Calculated properties

| Crystal | System | Method | Result |
|---|---|---|---|
| monoclinic gallium oxide | titanium–germanium defect pair (Ti_{Ga}–Ge_{Ga}), charge +1, spin 1/2, on the Ga site with 4 O at a mean 1.84 Å and the Ga site with 6 O at a mean 2.00 Å, about C1 symmetry, nucleus: Ga with 4 O at 1.83 to 1.87 Å, 3.43 Å from the atom with the most spin | HSE06 | quadrupole coupling eQVzz/h of ⁶⁹Ga 15.1 MHz; field-gradient asymmetry η 0.68; net spin on the atom (in its Voronoi cell) 0.001 electrons; net s spin on the atom (in its PAW sphere) 0.001 electrons |
| wurtzite gallium nitride | phosphorus–magnesium defect pair (P_{N}–Mg_{Ga}), charge 0, spin 1/2, about C3v symmetry, nucleus: Ga with 4 N at 1.93 to 1.98 Å, 4.92 Å from the atom with the most spin, mean of 3 alike | HSE06 | quadrupole coupling eQVzz/h of ⁶⁹Ga 9.24 MHz; field-gradient asymmetry η 0.55; net spin on the atom (in its Voronoi cell) 0.003 electrons; net p spin on the atom (in its PAW sphere) 0.003 electrons; net d spin on the atom (in its PAW sphere) 0.002 electrons |